{"compound": "Pt₄PdNi₅", "space_group": "P4/mmm", "method": "r2SCAN meta-GGA", "density of states N(E) averaged over approximately E_F ± 0.2 eV [states/eV per atom]": 1.056, "spin polarisation of the electronic states near the Fermi level [%]": -67.26, "highest spin magnetic moment among all atomic sites [Bohr magnetons]": 0.960, "orbital moment m_orb of the most strongly magnetic element [Bohr magnetons]": 0.055}